First-principles data

- surface reaction CH$_3$NH_ads → CH$_3$_ads + NH_ads over Ir(111): harmonic transition-state theory on optB88-vdW//rev-vdW-DF2 (remark: the same calculation in rev-vdW-DF2 missed its lab check on barriers) log10 k$_f$(200 °C) in s⁻¹ -4.3, log10 k$_f$(300 °C) in s⁻¹ -1.2, log10 k$_f$(400 °C) in s⁻¹ 1.0, lg(k$_{rev}$/s⁻¹) at 300 °C, site-normalised, unit coverages -5.3
- reaction Ru(dmpd)2* + O* → Ru(CH3C(CH2)CHC(CH2)CH2)(dmpd)* + OH* on Ru(10-15), dmpd: 2,4-dimethylpentadienyl: harmonic transition-state theory on rev-vdW-DF2 (remark: this method missed its lab check on barriers; a much lower path may exist) base-10 logarithm of the per-site forward rate constant in s⁻¹ at 200 °C and unit coverages -8.8, base-10 logarithm of the per-site forward rate constant in s⁻¹ at 300 °C and unit coverages -5.0, base-10 logarithm of the per-site forward rate constant in s⁻¹ at 400 °C and unit coverages -2.3, lg(k$_{rev}$/s⁻¹) at 300 °C, site-normalised, unit coverages -14.7
- reaction MoH2Cp2* + H* → MoHCp2* + H2* on Mo(110) precovered with 11.4 H per nm², slab area 1.75 × 10⁻¹⁴ cm² per cell: harmonic transition-state theory on r2SCAN+rVV10//rev-vdW-DF2 (remark: the same calculation in rev-vdW-DF2 missed its lab check on clean surfaces' barriers; an adsorbed state may be short-lived; the barrier may be far too high, as the path may not begin at the reactant's lowest pose; may be too fast, as any rise to the separated fragments isn't counted) base-10 logarithm of the per-site forward rate constant in s⁻¹ at 200 °C and unit coverages -22.4, base-10 logarithm of the per-site forward rate constant in s⁻¹ at 300 °C and unit coverages -16.0, base-10 logarithm of the per-site forward rate constant in s⁻¹ at 400 °C and unit coverages -11.6
- the reaction RhCl3* → RhCl2* + Cl* on Rh(211): harmonic transition-state theory on r2SCAN+rVV10//rev-vdW-DF2 (remark: the same calculation in rev-vdW-DF2 missed its lab check on barriers; it probably has a faster way to split; the slab's lower magnetic state isn't used) log10 k$_f$(200 °C) in s⁻¹ 12.2, log10 k$_f$(300 °C) in s⁻¹ 12.3, log10 k$_f$(400 °C) in s⁻¹ 12.3, lg(k$_{rev}$/s⁻¹) at 300 °C, site-normalised, unit coverages 8.1, log10 of the reactive sticking coefficient at 300 °C 0.0